MgFeO2 (P4/mmm) / rev-vdW-DF2 / magnetic moment: 1.0 μB/atom